Computed values

We ran r2SCAN+D3(BJ) on As4S3O [P1] (remark: doubtful: the cell and its end members may not have kept one structure) and found that its E_mix (ref. AsS and AsO, both C2/m) is 19.49 meV per atom.